Calculated properties

4H-SiC in P63mc, Ga on Si's site next to interstitial C, 4H polytype, charge 0, spin 1/2, on the quasi-cubic site of Si, about Cs symmetry, nucleus: Si with 5 C at 1.84 to 1.98 Å, 1.97 Å from the atom with the most spin; HSE (remark: the isotropic part lacks core polarization); principal ²⁹Si hyperfine value (smallest in size) 31.0 MHz; principal ²⁹Si hyperfine value (middle in size) 34.6 MHz; principal ²⁹Si hyperfine value (largest in size) 38.4 MHz